Calculated properties

Ti6Fe7Al16 [Fm-3m] / r2SCAN meta-GGA / shear modulus G: 84 GPa / elastic modulus (E): 205 GPa
AgCsSiTe3 [Cmcm, orthorhombic] / HSEsol / net magnetic moment μ: 0.0 Bohr magnetons per atom
BaAl2O7B2 [Cmcm, orthorhombic] / r2SCAN meta-GGA / net magnetic moment μ: 0.0 Bohr magnetons per atom
Ra2PO2N2H [Pnma, orthorhombic] / r²SCAN+D4 / compression modulus: 74 GPa
LaIr2InN [Cmcm], (041) surface / r2SCAN meta-GGA / electron work function: 3.5 eV
VW4Ge2Si [I4/mcm], (101) surface / r2SCAN meta-GGA / electron work function: 4.6 eV
ordered BSe0.5S0.5 [P3m1, trigonal] / optB86b-vdW / density ρ: 3.63 g/cm3
Zn3Pd4Ti [Im-3m, cubic], (321) surface plane / r2SCAN meta-GGA / surface energy per unit area: 1.4 J/m2
TaIrO5 [Cc, monoclinic] / r2SCAN meta-GGA / shear modulus G: 86 GPa / elastic modulus (E): 216 GPa
beta-ZnOHCl / r2SCAN meta-GGA / shear modulus G: 15 GPa / elastic modulus (E): 39 GPa
Sr2Ta2O7 [Cmc21] / DD-r²SCANH with spin-orbit coupling / calculated band gap: 5.5 eV; vs experimental value: Sr2Ta2O7 (Cmcm): band gap 4.55 eV (powder)
Al2Yb3Si3O12 [Ia-3d, cubic] / r2SCAN meta-GGA / enthalpy of formation: -3.2 eV/atom